First-principles data

| Crystal | Symmetry | Method | G_Hill [GPa] | E_VRH [GPa] | Stiffness matrix element C11 [GPa] | Stiffness matrix element C12 [GPa] | Stiffness matrix element C13 [GPa] | Stiffness matrix element C33 [GPa] |
|---|---|---|---|---|---|---|---|---|
| Au-Ag compound AuAg4 | I4/m | SevenNet-l3i5 (machine-learned potential) | 22.37 | 62.55 | 127.3 | 87.83 | 91.75 | 121.5 |